Calculated properties

Q: What does G0W0@ωB97X-D3(BJ)//ωB97X-D3(BJ) give for gaseous Lu(OH) (name: hydroxolutetium) (remark: not checked against measurements)?
A: The binding energy of occupied level 1 (counted from the highest, with levels of like energy grouped) is 6.5 eV, the binding energy of occupied level 2 (counted from the highest, with levels of like energy grouped) is 11.7 eV, the binding energy of occupied level 3 (counted from the highest, with levels of like energy grouped) is 15.9 eV, the binding energy of occupied level 4 (counted from the highest, with levels of like energy grouped) is 16.8 eV, the binding energy of occupied level 5 (counted from the highest, with levels of like energy grouped) is 17.0 eV and the binding energy of occupied level 6 (counted from the highest, with levels of like energy grouped) is 29.5 eV.

Task: estimate the G0W0@ωB97X-D3(BJ)//ωB97X-D3(BJ) result for gaseous V(SH)4 (name: tetrakis(sulfanyl)vanadium) (remark: not checked against measurements).
Answer: binding energy of occupied level 1 (counted from the highest, with levels of like energy grouped) 9.2 eV, binding energy of occupied level 2 (counted from the highest, with levels of like energy grouped) 9.7 eV, binding energy of occupied level 3 (counted from the highest, with levels of like energy grouped) 10.6 eV, binding energy of occupied level 4 (counted from the highest, with levels of like energy grouped) 10.7 eV, binding energy of occupied level 5 (counted from the highest, with levels of like energy grouped) 10.8 eV and binding energy of occupied level 6 (counted from the highest, with levels of like energy grouped) 10.9 eV

Q: What does G0W0@ωB97X-D3(BJ)//ωB97X-D3(BJ) give for gaseous SbH2(NEt2) (name: (diethylamido)dihydridoantimony)?
A: The binding energy of occupied level 1 (counted from the highest, with levels of like energy grouped) is 8.3 eV.

Task: estimate the G0W0@ωB97X-D3(BJ)//ωB97X-D3(BJ) result for gaseous Ir(iPr-amd)(CO) (name: carbonyl(N,N'-diisopropylacetamidinato)iridium) (remark: not checked against measurements).
Answer: binding energy of occupied level 1 (counted from the highest, with levels of like energy grouped) 6.9 eV, binding energy of occupied level 2 (counted from the highest, with levels of like energy grouped) 7.0 eV, binding energy of occupied level 3 (counted from the highest, with levels of like energy grouped) 7.8 eV, binding energy of occupied level 4 (counted from the highest, with levels of like energy grouped) 8.9 eV, binding energy of occupied level 5 (counted from the highest, with levels of like energy grouped) 9.0 eV and binding energy of occupied level 6 (counted from the highest, with levels of like energy grouped) 10.6 eV

Q: What does G0W0@ωB97X-D3(BJ)//ωB97X-D3(BJ) give for gaseous Re(OH)2 (name: dihydroxorhenium) (remark: not checked against measurements; a ground state's spin is unsure)?
A: The binding energy of occupied level 1 (counted from the highest, with levels of like energy grouped) is 7.5 eV, the binding energy of occupied level 2 (counted from the highest, with levels of like energy grouped) is 8.6 eV, the binding energy of occupied level 3 (counted from the highest, with levels of like energy grouped) is 9.2 eV, the binding energy of occupied level 4 (counted from the highest, with levels of like energy grouped) is 10.0 eV, the binding energy of occupied level 5 (counted from the highest, with levels of like energy grouped) is 12.2 eV and the binding energy of occupied level 6 (counted from the highest, with levels of like energy grouped) is 12.5 eV.

Q: What does G0W0@ωB97X-D3(BJ)//ωB97X-D3(BJ) give for gaseous Mo(NtBu)2Cl2 (name: bis(tert-butylimido)dichloromolybdenum) (remark: not checked against measurements)?
A: The binding energy of occupied level 1 (counted from the highest, with levels of like energy grouped) is 9.2 eV, the binding energy of occupied level 2 (counted from the highest, with levels of like energy grouped) is 9.7 eV, the binding energy of occupied level 3 (counted from the highest, with levels of like energy grouped) is 10.1 eV, the binding energy of occupied level 4 (counted from the highest, with levels of like energy grouped) is 10.6 eV, the binding energy of occupied level 5 (counted from the highest, with levels of like energy grouped) is 11.2 eV and the binding energy of occupied level 6 (counted from the highest, with levels of like energy grouped) is 11.5 eV.

Q: What does G0W0@ωB97X-D3(BJ)//ωB97X-D3(BJ) give for gaseous Ta(O)H2 (name: dihydridooxotantalum) (remark: not checked against measurements)?
A: The binding energy of occupied level 1 (counted from the highest, with levels of like energy grouped) is 8.4 eV, the binding energy of occupied level 2 (counted from the highest, with levels of like energy grouped) is 11.2 eV, the binding energy of occupied level 3 (counted from the highest, with levels of like energy grouped) is 12.3 eV, the binding energy of occupied level 4 (counted from the highest, with levels of like energy grouped) is 12.4 eV, the binding energy of occupied level 5 (counted from the highest, with levels of like energy grouped) is 12.7 eV and the binding energy of occupied level 6 (counted from the highest, with levels of like energy grouped) is 12.8 eV.

Q: What does G0W0@ωB97X-D3(BJ)//ωB97X-D3(BJ) give for gaseous In(NCO)2 (name: bis(isocyanato)indium) (remark: not checked against measurements)?
A: The binding energy of occupied level 1 (counted from the highest, with levels of like energy grouped) is 9.3 eV, the binding energy of occupied level 2 (counted from the highest, with levels of like energy grouped) is 11.0 eV, the binding energy of occupied level 3 (counted from the highest, with levels of like energy grouped) is 11.4 eV, the binding energy of occupied level 4 (counted from the highest, with levels of like energy grouped) is 12.0 eV, the binding energy of occupied level 5 (counted from the highest, with levels of like energy grouped) is 15.0 eV and the binding energy of occupied level 6 (counted from the highest, with levels of like energy grouped) is 15.7 eV.